Computed values

| formula | space group | case | functional | remark | result |
|---|---|---|---|---|---|
| MnNi3Ga2 | P-3m1 | (10-10) surface, 7.0 Å film | PBEsol | - | γ_surf 1.93 J m⁻² |
| LiSnBr3 | P2_1/m | - | optB88-vdW | - | calculated band gap 2.52 eV |
| BaAl2Te4 | P4/nbm | (101) surface plane, 7.8 Å film | HISS | - | electron affinity χ 3.10 eV |
| zinc tungsten oxide | P2_1/c | (001) surface plane, 7.7 Å film | vdW-DF3-opt1 | doubtful: it includes the strain energy of another functional's geometry | γ_surf 1.14 J m⁻² |
| FeTlO3 | R-3 | - | r2SCAN | not the ground state | crystal density 7.030 g cm⁻³; avg. NN distance r_NN 1.953 Å; cell parameter a 4.915 Å; mean interatomic distance between iron and its 6 nearest neighbouring atoms 1.848 Å |
| monteponite (cadmium(II) oxide) | - | - | N12 | doubtful: the average over energy may be far from the value at the Fermi level itself, and can even change the other way | density of states within about 0.4 eV of the Fermi energy 0.293 states/eV per atom |
| Sn2Pt2SSe7 | P1 | neutral S-on-Sn antisite (S_Sn), 36-atom cell | r2SCAN+rVV10 | - | average outward displacement of the defect's nearest neighbors -0.097 Å; largest displacement of a host atom 0.161 Å |
| Rh7Sn | Fm-3m | Sb atom occupying a Sn lattice site (Sb_Sn), 1 in 4 | BEEF-vdW | - | density of states within about 0.4 eV of the Fermi energy 1.138 states/eV per atom |